Computed values

| crystal | space group | case | experiment | theory | remark | result |
|---|---|---|---|---|---|---|
| ordered Sn$_{0.75}$Si$_{0.25}$O$_2$ | #65 | neutral Sn vacancy (site 1 of 2), supercell of 24 atoms | - | PBEsol | doubtful: the moment doesn't fit the electron count, so bands are partly filled on this k-mesh | calculated widest gap near the Fermi level 1.234 eV; calculated gap between filled and empty levels 0.000 eV |
| ZrTaCN | P3m1 | neutral Ta vacancy, 36-atom cell | - | PBE | - | density of states within about 0.4 eV of the Fermi level 0.276 states/eV per atom |
| molybdenum mononitride (MoN) | #194 | - | - | LAK | - | density of states within about 0.4 eV of the Fermi level 0.384 states/eV per atom |
| C14 Cr$_2$Ta | - | - | a = 4.95 Å (C14), density 11.2 g/cm³ (C14) | PBEsol | - | lattice constant a 4.837 Å; lattice constant c 7.960 Å; density 11.74 g/cm³; mean distance to the nearest neighbour 2.534 Å; shortest distance between two atoms 2.371 Å |
| Zr$_3$C$_2$N | #71 | - | - | LAK | doubtful: it includes the strain energy of another functional's geometry | energy of mixing from ZrN and ZrC in the Fm-3m structure -67.57 meV/atom |
| Sn$_2$GeSi$_3$N$_8$ | #44 | - | - | PBE | - | lattice constant a 5.894 Å; lattice constant b 5.948 Å; lattice constant c 8.325 Å |
| bcc mercury (001) surface | - | 9.4 Å thick film | - | r2SCAN+D3(BJ) | - | ionization energy 5.19 eV |
| ferroelectric orthorhombic zirconia (100) surface | - | 5.3 Å thick film | - | PBEsol | - | distance between the film's outermost nuclei 4.504 Å |
| ZrTiO4 | P2/c | - | - | PET-OMat-S (machine-learned potential) | - | volume 13.2 Å³ per atom |
| Sn$_2$Si$_3$C$_4$Ge (11-20) surface | #156 | 3.4 Å thick film | - | LDA | - | electron affinity 4.00 eV |
| AlPt$_2$Mg$_3$ | #227 | Au substituting for Pt, 1-in-8 replacement | - | PET-OMat-S (machine-learned potential) | - | substitution energy 0.95 eV |
| BeMgO$_2$ (11-20) surface | #156 | 13.5 Å thick film | - | r2SCAN | - | ionization energy 5.42 eV |